Calculated properties

Within HSE06, the (001) facet of Ga3Mg2Pd2 [C2/m] (12.4 Å film) (remark: doubtful) is found to have an electronic DOS in a window of about ±0.2 eV centered on the Fermi energy of 0.284 states/eV per atom. A neutral interstitial O atom in CuInMn2Se4 [I-42m] (32-atom cell) was studied in LDA, where its net spin magnetic moment per cell equals 0.000 μ_B and its largest local magnetic moment (spin contribution) equals 4.414 μ_B. Within PBEsol, the (110) facet of Al2Ge4Sr3 [C2/m] (3.9 Å film) is found to have an IP of 3.01 eV. RaAl2Te4 [I422] was studied in HSE06, where its calculated largest E_g near the Fermi energy equals 2.401 eV and its calculated energy gap between occupied and unoccupied states equals 2.401 eV. A free-standing 2D crystal of Br4MnPb [P2/m] (3 layers) was studied in r²SCAN+D3(BJ), where its cleaving energy equals 0.20 J/m^2. Within rVV10, an As-on-S substitution in CdS2Te2Zn3 [P-4m2] (1 in 8) (remark: doubtful: it includes the strain energy of another functional's geometry) is found to have a substitution energy of 1.95 eV. Within r²SCAN+SOC, ScZn2Zr [Fm-3m] is found to have a formation energy per atom of -0.34 eV per atom. Within PET-OMAD-S (machine-learned potential), Br2CsIPb [Cmc21] is found to have a transverse wave speed c_T in a polycrystalline solid of 1.007 km/s and a θ_D from the mean sound velocity of 98.65 K. Within PBEsol, the (11-20) facet of AsClSr2 [R-3m] (6.7 Å film) is found to have a surface energy γ of 0.76 J/m^2. A P-on-Te substitution in Hf2Te3 [R-3] (1 in 18) was studied in PET-OMAD-S (machine-learned potential), where its substitution energy equals -0.28 eV. Within LDA, a Pb-on-Sn substitution in SnYZn [P63/mmc] (1 in 12) (remark: doubtful: it includes the strain energy of another functional's geometry) is found to have a substitution energy of 0.36 eV. Sc2Pt4AlGe [Amm2] was studied in rSCAN, where its electronic DOS in a window of about ±0.4 eV centered on the Fermi energy equals 0.292 states/eV per atom.